{"formula": "tantalum trialuminide", "sg": "I4/mmm", "case": "D0₂₂, equal triaxial tension", "xc": "RPBE", "hydrostatic tensile stress (at 0.8% mean linear strain) [GPa]": 2.90, "hydrostatic tensile stress (at 2% mean linear strain) [GPa]": 6.70, "hydrostatic tensile stress (at 4% mean linear strain) [GPa]": 11.7, "hydrostatic tensile stress (at 6% mean linear strain) [GPa]": 15.4, "hydrostatic tensile stress (at 8% mean linear strain) [GPa]": 18.1, "hydrostatic tensile stress (at 10% mean linear strain) [GPa]": 19.8}
{"formula": "nickel monosilicide", "sg": "Pnma", "case": "MnP structure type (b < a < c), uniform triaxial tension", "xc": "PBEsol", "remark": "not well converged with the k-mesh, so an early peak may not be real; past the first instability in r2SCAN", "hydrostatic tensile stress (at 8% mean linear strain) [GPa]": 24.4, "hydrostatic tensile stress (at 10% mean linear strain) [GPa]": 26.2, "hydrostatic tensile stress (at 10.9% mean linear strain) [GPa]": 25.4}